Simulation summary

DFT-LDA gives trigonal Mo2SSeTe2 (P3m1) (remark: doubtful: it includes the strain energy of another functional's geometry) a heat of formation of -0.56 eV per atom.

PET-OMAD-S+D3(BJ) (machine-learned potential) gives trigonal AlIn2N3 (P3m1) a volume per atom of 13.5 Å3/atom.

HSE06@PBE gives a sheet of In2SeS (remark: doubtful) an ionization energy of 6.56 eV.

WC gives Ba4BiSb (P4/mmm) (2 + 2 superlattice) a heat of formation of -0.95 eV per atom.

GGA-PBEsol predicts that tetragonal CdMg2Te4Zn (P-4m2) (2 + 2 superlattice) has a heat of formation of -0.59 eV per atom.

GGA-PBE gives hexagonal ClFZr (P63/mmc) a density of states within about 0.4 eV of the Fermi energy of 0.890 states/eV per atom.

PBE+D4 gives monoclinic CdMg3S2Se2 (Cm) (1 + 1 superlattice) a hole effective mass mh* harmonically averaged over directions of 0.565 m_0.

PBEsol+D3(BJ) predicts that a two-dimensional crystal of BiSbSe2Te (two layers, parallel, Se over Te) has a bilayer binding energy of 0.697 J/m^2.

r²SCAN gives orthorhombic GeSiV (F222) a density of states within about 0.4 eV of the Fermi energy of 0.493 states/eV per atom.

WC predicts that hexagonal MnNi (P-6m2) (remark: doubtful) has a calculated bandgap of 0.00 eV. When MnNi (L1_0, P4/mmm) is measured, the band gap is 0 eV (a metal, no gap).

GGA-PBEsol gives tetragonal AlCoCuV (P4mm) (remark: doubtful) a heat of formation of -0.23 eV per atom.

GGA-PBEsol predicts that trigonal AlAs2Ga (P3m1) (2 + 2 superlattice) has a bulk elastic modulus of 72 GPa.